Simulation summary

compound, space group, case, method, remark, result, experiment
Hf3TiRh4Ge4, Pm, -, DFT (r2SCAN), -, mass per unit volume 11.09 g/cm³; mean distance to the closest neighbouring atom 2.569 Å; a-axis lattice constant 6.488 Å; lattice parameter b 3.945 Å; lattice parameter c 7.522 Å; β angle of the conventional unit cell 90.23 °, -
Cr4Zn2CAs, #164, -, DFT-PBEsol, -, mass per unit volume 7.432 g/cm³; mean distance to the closest neighbouring atom 2.295 Å; a-axis lattice constant 2.779 Å; lattice parameter c 14.22 Å; mean As-site bond distance (CN = 6) 2.455 Å, -
Pt5InAl4, P4/mmm, -, DFT (r2SCAN), -, mass per unit volume 13.16 g/cm³; mean distance to the closest neighbouring atom 2.645 Å; a-axis lattice constant 3.146 Å; lattice parameter c 15.28 Å; average distance from the Pt site to the atoms in its nearest-neighbour shell 2.781 Å, -
MgCd3S3Se, #25, -, hybrid DFT (HSE06), -, mass per unit volume 5.472 g/cm³; mean distance to the closest neighbouring atom 2.691 Å, -
ZnMn2SnO6, #146, spins alternating (0001) planes, DFT (r2SCAN), -, mass per unit volume 6.030 g/cm³; mean distance to the closest neighbouring atom 1.952 Å, -
Ca2IrZnO6, #146, -, DFT (r2SCAN), -, mass per unit volume 6.111 g/cm³; mean distance to the closest neighbouring atom 2.023 Å; a-axis lattice constant 5.548 Å; lattice parameter c 13.26 Å; mean Ca-site bond distance (CN = 6) 2.449 Å, -
D022 CrNi3, -, -, DFT-PBEsol, -, mass per unit volume 8.974 g/cm³; mean distance to the closest neighbouring atom 2.446 Å; a-axis lattice constant 3.459 Å; lattice parameter c 7.056 Å; mean Ni-site bond distance (CN = 12) 2.462 Å, -
Pb3Zn2Sn3S8, Cm, -, DFT-PBEsol, -, mass per unit volume 6.250 g/cm³; mean distance to the closest neighbouring atom 2.668 Å; a-axis lattice constant 26.66 Å; lattice parameter b 3.886 Å; lattice parameter c 7.047 Å; β angle of the conventional unit cell 96.51 °, -
Al2Cu, I41/amd, -, DFT (r2SCAN), -, mass per unit volume 4.403 g/cm³; mean distance to the closest neighbouring atom 2.575 Å; a-axis lattice constant 2.785 Å; lattice parameter c 22.86 Å; minimum Cu–neighbor distance d_min 2.575 Å, "Al2Cu (C16, I4/mcm): density = 4.357 g/cm³"
Be3HgZn3Te7, R3m, -, hybrid DFT (HSE06), -, mass per unit volume 5.806 g/cm³; mean distance to the closest neighbouring atom 2.533 Å; a-axis lattice constant 4.225 Å; lattice parameter c 73.11 Å; average distance from the Te site to the atoms in its nearest-neighbour shell 2.581 Å, -
Hf2Zr4CoSn2, #38, -, DFT-PBEsol, -, mass per unit volume 9.161 g/cm³; mean distance to the closest neighbouring atom 2.791 Å; a-axis lattice constant 3.420 Å; lattice parameter b 13.67 Å; lattice parameter c 7.898 Å; mean Co-site bond distance (CN = 6) 2.568 Å, -
VMoTaO6, #102, -, DFT (r2SCAN), not the ground state; doubtful, mass per unit volume 7.140 g/cm³; mean distance to the closest neighbouring atom 1.951 Å; a-axis lattice constant 4.818 Å; lattice parameter c 8.492 Å; mean Mo-site bond distance (CN = 6) 2.034 Å, -
NaAlSiSe4, I-4, -, hybrid DFT (HSE06), -, mass per unit volume 3.520 g/cm³; mean distance to the closest neighbouring atom 2.389 Å; a-axis lattice constant 6.395 Å; lattice parameter c 9.088 Å; mean Na-site bond distance (CN = 4) 2.924 Å, -
PdCoFe4, #123, -, DFT-PBEsol, -, mass per unit volume 9.090 g/cm³; mean distance to the closest neighbouring atom 2.460 Å; a-axis lattice constant 2.783 Å; lattice parameter c 9.172 Å; mean Fe-site bond distance (CN = 12) 2.581 Å, -
Pb4SSe2Te, #65, -, hybrid DFT (HSE06), -, mass per unit volume 7.968 g/cm³; mean distance to the closest neighbouring atom 3.052 Å, -
TiMoIr2Co4, #65, -, DFT-PBEsol, -, mass per unit volume 13.09 g/cm³; mean distance to the closest neighbouring atom 2.569 Å; a-axis lattice constant 7.263 Å; lattice parameter b 7.296 Å; lattice parameter c 3.659 Å; mean Ti-site bond distance (CN = 12) 2.581 Å, -
Ag6Co, R-3, -, DFT (r2SCAN), -, mass per unit volume 10.07 g/cm³; mean distance to the closest neighbouring atom 2.807 Å; a-axis lattice constant 7.585 Å; lattice parameter c 7.014 Å; mean Co-site bond distance (CN = 12) 2.850 Å, -
Au2GaGe2, Cmc21, -, DFT-PBEsol, -, mass per unit volume 9.893 g/cm³; mean distance to the closest neighbouring atom 2.552 Å; a-axis lattice constant 4.181 Å; lattice parameter b 12.60 Å; lattice parameter c 7.760 Å; average distance from the Ge site to the atoms in its nearest-neighbour shell 2.690 Å, -
Zn3Sn2Se5, I4/mmm, -, DFT (r2SCAN), -, mass per unit volume 6.176 g/cm³; mean distance to the closest neighbouring atom 2.688 Å; a-axis lattice constant 4.010 Å; lattice parameter c 27.71 Å; mean Zn-site bond distance (CN = 6) 2.796 Å, -
KGdRu2O6, #123, -, DFT-PBEsol, -, mass per unit volume 7.036 g/cm³; mean distance to the closest neighbouring atom 2.077 Å; a-axis lattice constant 3.932 Å; lattice parameter c 7.548 Å; mean Gd-site bond distance (CN = 12) 2.620 Å, -
Cr2Ni3, I4/mmm, -, DFT-PBEsol, -, mass per unit volume 8.799 g/cm³; mean distance to the closest neighbouring atom 2.419 Å; a-axis lattice constant 2.419 Å; lattice parameter c 18.06 Å; mean Ni-site bond distance (CN = 12) 2.465 Å, -
Sc5Ga3N8, #35, -, hybrid DFT (HSE06), -, mass per unit volume 5.314 g/cm³; mean distance to the closest neighbouring atom 2.169 Å; a-axis lattice constant 6.228 Å; lattice parameter b 8.860 Å; lattice parameter c 6.184 Å, -
titanium(IV) nitride (Ti3N4), #62, -, DFT-PBEsol, -, mass per unit volume 4.854 g/cm³; mean distance to the closest neighbouring atom 1.971 Å; a-axis lattice constant 9.213 Å; lattice parameter b 2.985 Å; lattice parameter c 9.935 Å; average distance from the Ti site to the atoms in its nearest-neighbour shell 2.095 Å, -
Ba3TaSe6, #12, -, DFT (r2SCAN), -, mass per unit volume 5.498 g/cm³; mean distance to the closest neighbouring atom 2.760 Å; a-axis lattice constant 12.93 Å; lattice parameter b 7.069 Å; lattice parameter c 8.295 Å; β angle of the conventional unit cell 121.8 °, -
Ti3VC2P2, #164, -, DFT (r2SCAN), -, mass per unit volume 4.790 g/cm³; mean distance to the closest neighbouring atom 2.221 Å; a-axis lattice constant 3.155 Å; lattice parameter c 22.57 Å, -
VRuCoIn, #99, -, DFT (r2SCAN), -, mass per unit volume 9.430 g/cm³; mean distance to the closest neighbouring atom 2.570 Å; a-axis lattice constant 3.019 Å; lattice parameter c 6.295 Å; mean In-site bond distance (CN = 14) 2.905 Å, -
In3BNAs3, R3m, -, DFT (r2SCAN), -, mass per unit volume 5.362 g/cm³; mean distance to the closest neighbouring atom 2.315 Å; a-axis lattice constant 4.055 Å; lattice parameter c 38.75 Å; mean B-site bond distance (CN = 4) 2.278 Å, -
MgAl, #12, -, DFT (r2SCAN), -, mass per unit volume 2.248 g/cm³; mean distance to the closest neighbouring atom 2.914 Å; a-axis lattice constant 10.01 Å; lattice parameter b 2.970 Å; lattice parameter c 5.197 Å; β angle of the conventional unit cell 101.1 °, -
RbKCu4Cl4I2, #6, -, hybrid DFT (HSE06), -, mass per unit volume 3.799 g/cm³; mean distance to the closest neighbouring atom 2.560 Å; a-axis lattice constant 7.392 Å; lattice parameter b 5.452 Å; lattice parameter c 9.031 Å; β angle of the conventional unit cell 111.6 °, -
HfPdRuGa, #216, -, DFT (r2SCAN), -, mass per unit volume 12.10 g/cm³; mean distance to the closest neighbouring atom 2.728 Å; a-axis lattice constant 6.300 Å; mean Ru-site bond distance (CN = 8) 2.728 Å, -
Cd2Al2Te5, #164, -, r²SCAN+D3(BJ), -, mass per unit volume 5.511 g/cm³; mean distance to the closest neighbouring atom 2.710 Å; a-axis lattice constant 4.259 Å; lattice parameter c 17.59 Å; mean Cd-site bond distance (CN = 6) 2.979 Å, -
HfMnCoRh, #216, +0.5% uniaxial strain along [001], DFT (r2SCAN), -, mass per unit volume 11.04 g/cm³; mean distance to the closest neighbouring atom 2.683 Å; smallest first-neighbour distance of hafnium 2.683 Å; longest center-to-vertex distance in the Hf coordination polyhedron 2.683 Å; strain averaged over the two transverse directions -0.198 %, -